First-principles data

HSE run on Ca3La2UP6 [C2/m] finished: calculated band gap = 1.21 eV
HSE run on Pb2MgO5 [Cmcm] finished: calculated band gap = 1.44 eV